DFT results

Formula & Space group & Functional & Result \\
\hline
La2Si3O9 & P63/m & r2SCAN, harmonic & lowest optical phonon frequency ω_opt(Γ) in r2SCAN (< 0 if imaginary) 71 1/cm; r2SCAN wavenumber of the highest optical mode at Γ excluding the non-analytical term 1079 1/cm; lowest r2SCAN vibrational frequency among modes that double the unit cell (negative for an imaginary mode) 43 1/cm; r2SCAN imaginary soft-mode frequency (most negative value, 0 if none) 0 1/cm; highest phonon frequency calculated with r2SCAN 1088 1/cm; r²SCAN mean phonon frequency 455 1/cm \\
Ni₇Ge₄ & Imm2 & r2SCAN, harmonic & lowest optical phonon frequency ω_opt(Γ) in r2SCAN (< 0 if imaginary) 72 1/cm; r2SCAN wavenumber of the highest optical mode at Γ excluding the non-analytical term 332 1/cm; lowest r2SCAN vibrational frequency among modes that double the unit cell (negative for an imaginary mode) 22 1/cm; r2SCAN imaginary soft-mode frequency (most negative value, 0 if none) 0 1/cm; highest phonon frequency calculated with r2SCAN 339 1/cm; r²SCAN mean phonon frequency 176 1/cm \\
ZnBeTe2 & I-42d & r2SCAN+rVV10, harmonic & lowest optical phonon frequency ω_opt(Γ) in r2SCAN (< 0 if imaginary) 69 1/cm; r2SCAN wavenumber of the highest optical mode at Γ excluding the non-analytical term 473 1/cm; lowest r2SCAN vibrational frequency among modes that double the unit cell (negative for an imaginary mode) 53 1/cm; r2SCAN imaginary soft-mode frequency (most negative value, 0 if none) 0 1/cm; highest phonon frequency calculated with r2SCAN 473 1/cm; r²SCAN mean phonon frequency 203 1/cm \\
HfTa3C4 & R-3m & r2SCAN, harmonic & lowest optical phonon frequency ω_opt(Γ) in r2SCAN (< 0 if imaginary) 98 1/cm; r2SCAN wavenumber of the highest optical mode at Γ excluding the non-analytical term 695 1/cm; lowest r2SCAN vibrational frequency among modes that double the unit cell (negative for an imaginary mode) 62 1/cm; r2SCAN imaginary soft-mode frequency (most negative value, 0 if none) 0 1/cm; highest phonon frequency calculated with r2SCAN 695 1/cm; r²SCAN mean phonon frequency 370 1/cm \\
AuCu3-type ScIn3 & Pm-3m & r2SCAN, harmonic & lowest optical phonon frequency ω_opt(Γ) in r2SCAN (< 0 if imaginary) 89 1/cm; r2SCAN wavenumber of the highest optical mode at Γ excluding the non-analytical term 191 1/cm; lowest r2SCAN vibrational frequency among modes that double the unit cell (negative for an imaginary mode) 55 1/cm; r2SCAN imaginary soft-mode frequency (most negative value, 0 if none) 0 1/cm; highest phonon frequency calculated with r2SCAN 197 1/cm; r²SCAN mean phonon frequency 112 1/cm \\
Ag₂SiO₃ & P2₁2₁2₁ & r2SCAN, harmonic & lowest optical phonon frequency ω_opt(Γ) in r2SCAN (< 0 if imaginary) 37 1/cm; r2SCAN wavenumber of the highest optical mode at Γ excluding the non-analytical term 1000 1/cm; lowest r2SCAN vibrational frequency among modes that double the unit cell (negative for an imaginary mode) 28 1/cm; r2SCAN imaginary soft-mode frequency (most negative value, 0 if none) 0 1/cm; highest phonon frequency calculated with r2SCAN 1032 1/cm; r²SCAN mean phonon frequency 366 1/cm \\
Zr5NiSb3 & P63/mcm & r2SCAN, harmonic & lowest optical phonon frequency ω_opt(Γ) in r2SCAN (< 0 if imaginary) 79 1/cm; r2SCAN wavenumber of the highest optical mode at Γ excluding the non-analytical term 269 1/cm; lowest r2SCAN vibrational frequency among modes that double the unit cell (negative for an imaginary mode) 55 1/cm; r2SCAN imaginary soft-mode frequency (most negative value, 0 if none) 0 1/cm; highest phonon frequency calculated with r2SCAN 269 1/cm; r²SCAN mean phonon frequency 149 1/cm \\
MoSi2-type FeAl2 & I4/mmm & r2SCAN, harmonic & lowest optical phonon frequency ω_opt(Γ) in r2SCAN (< 0 if imaginary) 273 1/cm; r2SCAN wavenumber of the highest optical mode at Γ excluding the non-analytical term 471 1/cm; lowest r2SCAN vibrational frequency among modes that double the unit cell (negative for an imaginary mode) 167 1/cm; r2SCAN imaginary soft-mode frequency (most negative value, 0 if none) 0 1/cm; highest phonon frequency calculated with r2SCAN 471 1/cm; r²SCAN mean phonon frequency 292 1/cm \\
ThSi2-type YSi₂ & - & r2SCAN, harmonic & lowest optical phonon frequency ω_opt(Γ) in r2SCAN (< 0 if imaginary) 112 1/cm; r2SCAN wavenumber of the highest optical mode at Γ excluding the non-analytical term 427 1/cm; lowest r2SCAN vibrational frequency among modes that double the unit cell (negative for an imaginary mode) 49 1/cm; r2SCAN imaginary soft-mode frequency (most negative value, 0 if none) 0 1/cm; highest phonon frequency calculated with r2SCAN 427 1/cm; r²SCAN mean phonon frequency 214 1/cm \\
pyrite-type ZnSe2 & Pa-3 & r2SCAN+rVV10, harmonic & lowest optical phonon frequency ω_opt(Γ) in r2SCAN (< 0 if imaginary) 60 1/cm; r2SCAN wavenumber of the highest optical mode at Γ excluding the non-analytical term 275 1/cm; lowest r2SCAN vibrational frequency among modes that double the unit cell (negative for an imaginary mode) 54 1/cm; r2SCAN imaginary soft-mode frequency (most negative value, 0 if none) 0 1/cm; highest phonon frequency calculated with r2SCAN 275 1/cm; r²SCAN mean phonon frequency 137 1/cm \\
Sn₅Se₇ & C2/m & r2SCAN+rVV10, harmonic & lowest optical phonon frequency ω_opt(Γ) in r2SCAN (< 0 if imaginary) 29 1/cm; r2SCAN wavenumber of the highest optical mode at Γ excluding the non-analytical term 194 1/cm; lowest r2SCAN vibrational frequency among modes that double the unit cell (negative for an imaginary mode) 17 1/cm; r2SCAN imaginary soft-mode frequency (most negative value, 0 if none) 0 1/cm; highest phonon frequency calculated with r2SCAN 203 1/cm; r²SCAN mean phonon frequency 112 1/cm \\
cubic perovskite PbZrO₃ & - & r2SCAN, harmonic & lowest optical phonon frequency ω_opt(Γ) in r2SCAN (< 0 if imaginary) -135 1/cm; r2SCAN wavenumber of the highest optical mode at Γ excluding the non-analytical term 546 1/cm; lowest r2SCAN vibrational frequency among modes that double the unit cell (negative for an imaginary mode) -181 1/cm; r2SCAN imaginary soft-mode frequency (most negative value, 0 if none) -181 1/cm; highest phonon frequency calculated with r2SCAN 841 1/cm; frequency of the octahedral tilting phonon from r2SCAN (imaginary values given as negative) -181 1/cm \\
La₄Mg₃In & Im3̄m & r2SCAN, harmonic & lowest optical phonon frequency ω_opt(Γ) in r2SCAN (< 0 if imaginary) -18 1/cm; r2SCAN wavenumber of the highest optical mode at Γ excluding the non-analytical term 201 1/cm; lowest r2SCAN vibrational frequency among modes that double the unit cell (negative for an imaginary mode) 24 1/cm; r2SCAN imaginary soft-mode frequency (most negative value, 0 if none) -18 1/cm; highest phonon frequency calculated with r2SCAN 201 1/cm \\
Ba3Nb5O15 & P4/mbm & r2SCAN, harmonic & lowest optical phonon frequency ω_opt(Γ) in r2SCAN (< 0 if imaginary) -62 1/cm; r2SCAN wavenumber of the highest optical mode at Γ excluding the non-analytical term 810 1/cm; lowest r2SCAN vibrational frequency among modes that double the unit cell (negative for an imaginary mode) -62 1/cm; r2SCAN imaginary soft-mode frequency (most negative value, 0 if none) -62 1/cm; highest phonon frequency calculated with r2SCAN 865 1/cm \\
Pd₃Te₄ & C2/m & r2SCAN, harmonic & lowest optical phonon frequency ω_opt(Γ) in r2SCAN (< 0 if imaginary) 56 1/cm; r2SCAN wavenumber of the highest optical mode at Γ excluding the non-analytical term 164 1/cm; lowest r2SCAN vibrational frequency among modes that double the unit cell (negative for an imaginary mode) 32 1/cm; r2SCAN imaginary soft-mode frequency (most negative value, 0 if none) 0 1/cm; highest phonon frequency calculated with r2SCAN 170 1/cm; r²SCAN mean phonon frequency 107 1/cm \\
L21 Ru₂VSi & - & r2SCAN, harmonic & lowest optical phonon frequency ω_opt(Γ) in r2SCAN (< 0 if imaginary) 256 1/cm; r2SCAN wavenumber of the highest optical mode at Γ excluding the non-analytical term 310 1/cm; lowest r2SCAN vibrational frequency among modes that double the unit cell (negative for an imaginary mode) 147 1/cm; r2SCAN imaginary soft-mode frequency (most negative value, 0 if none) 0 1/cm; highest phonon frequency calculated with r2SCAN 405 1/cm; r²SCAN mean phonon frequency 232 1/cm \\